Crystal; Symmetry; Case; Theory; Remark; Result
Pt; Fm-3m, No. 225; freestanding (111) thin film (t = 1.13 nm), slab of 5 atomic layers, ordered N adlayer (7.5 atoms/nm²) on the top surface; RPBE on rescaled PBEsol geometries; -; DOS at EF per conductor atom 1.92 states/(eV atom)
AlNi; Pm-3m, No. 221; V randomly substituted for Al, 24% of Al sites or 11.8 defects per 100 total sites, initial magnetic moments parallel; r2SCAN on PBEsol geometries; this functional tends to overestimate metals' moments; N(EF) 0.54 states/(eV atom)